Calculations on one H2O molecule on free-standing monolayer h-BN with a triangular 16-atom hole (ten B and six N) whose 12 rim atoms are replaced by O (the relaxed defect's two sides differ, and one is called the upper, at the transition state for passing through) with r²SCAN+rVV10 yield a height of its centre of mass above the sheet's mid-plane of -0.08 Å, an in-plane radial distance r of the center of mass from the defect center of 1.42 Å, an acute angle between the line from the molecule's O to the mean of its H and the sheet's normal of 88 degrees, a net charge of the molecule from Bader analysis of -0.02 e, a smallest separation between hydrogen in the molecule and oxygen in the sheet of 2.05 Å and a max. O–H bond length in the guest molecule of 0.966 Å.